At the r²SCAN level, ZrRhGa₅ (P4/mmm) shows an interband imaginary permittivity ε″ at 3 eV of 17 and an interband imaginary permittivity ε″ at 5 eV of 10.
According to r²SCAN, the 99Ru Mössbauer spectrum of La4Ru2In5 (P2/m) has a chemical isomer shift of Ru relative to ruthenium metal of -0.04 mm/s, an e²qQ for Ru of 0.79 mm/s, a Vzz(Ru) of 10.2 ×10²¹ V/m² and an electric field gradient asymmetry η at the ruthenium nucleus of 0.91.
At the r2SCAN+rVV10 level, Na₃NdAc₂Se₆ (C2/m) shows an effective electron mass in the b direction of 0.45 m0, an effective electron mass at 6° to the ab-plane normal of 0.54 m0 and a me* at 6° from a of 0.66 m0.
At the r²SCAN level, La₈CoRh₂Pd (P2/m) shows a Vzz(Co) of -8.75 ×10²¹ V/m², an electric field gradient asymmetry η at the cobalt nucleus of 0.32, a size of the Co NMR quadrupolar coupling CQ of 88.8 MHz, a Co NQR frequency ν_NQR (highest line) of 18.8 MHz, a Vzz(Rh) of -10.5 ×10²¹ V/m² and an electric field gradient asymmetry η at the rhodium nucleus of 0.96.
According to r2SCAN+rVV10, BaLa2S4 (I-42d) has a mean net atomic charge of Ba from Bader analysis of 1.42 e, a mean net atomic charge of La from Bader analysis of 1.91 e and a mean net atomic charge of S from Bader analysis of -1.31 e.
At the r²SCAN level, UAu₂Al₂ (P4/nmm) shows a bare plasma frequency ωpl of 3.03 eV, a vF,rms of 3.33 ×10⁵ m/s, a product of electrical resistivity ρ and carrier mean free path λ of 19.1 ×10⁻¹⁶ Ω m², a lowest plasma frequency ωp of 2.80 eV, a largest principal plasma frequency of 3.13 eV and a ρ0λ along the best axis of 18.0 ×10⁻¹⁶ Ω m².
At the r2SCAN+rVV10 level, Ag2CdGeTe4 (I-4) shows a density-of-states mass of conduction electrons of 0.063 m0, a CB effective density of states at room temperature of 4e+17 cm^-3, a gap to the next-higher conduction band of 1.54 eV, an effective mass of holes of 0.49 m0, a mdh* of 0.78 m0 and an effective density of states in the valence band at room temperature of 1.7e+19 cm^-3.
At the r2SCAN+rVV10 level, ordered InSb₀.₇₅As₀.₂₅ (P-43m) shows a 5s-projected electron count per In site in the occupied bands of 1.1, an occupied In 5s band center relative to the Fermi level of -5.93 eV, a 5p-projected electron count per In site in the occupied bands of 1.8, a 5s-projected electron count per Sb site in the occupied bands of 1.5, an occupied Sb 5s band center relative to the Fermi level of -9.30 eV and a 5p-projected electron count per Sb site in the occupied bands of 3.5.
According to r²SCAN, Pt₂Au₃Zn₄ (C2/m) has a ρ × λ (worst axis) of 15.2 ×10⁻¹⁶ Ω m².
According to r²SCAN, Pt₂ZnAl (I4/mmm) has an interband imaginary permittivity ε″ at 3 eV of 13 and an interband imaginary permittivity ε″ at 5 eV of 6.1.
At the HSE level, RbFe₂AuCl₈ (P-1) shows a calculated bandgap of 2.7 eV.
At the r2SCAN+U level, Tl₂CaCoF₆ (R-3m) shows a formation enthalpy of -2.8 eV atom⁻¹.
At the r²SCAN level, TiFeAl₅ (P4/mmm) shows a ρ × λ (worst axis) of 22.3 ×10⁻¹⁶ Ω m².
According to r²SCAN, Sr2ScMg3Sn4 (P-4m2) has a ρ × λ (worst axis) of 207 ×10⁻¹⁶ Ω m².
At the r²SCAN level, CrFeRh (I4mm) shows a Vzz(Rh) of 1.21 ×10²¹ V/m² and an electric field gradient asymmetry η at the rhodium nucleus of 0.04.
At the r2SCAN+rVV10 level, SbBrO₂F₆ (P2/c) shows a mean net atomic charge of Sb from Bader analysis of 3.40 e, a mean net atomic charge of Br from Bader analysis of 2.16 e, a mean net atomic charge of O from Bader analysis of -0.68 e and a mean net atomic charge of F from Bader analysis of -0.70 e.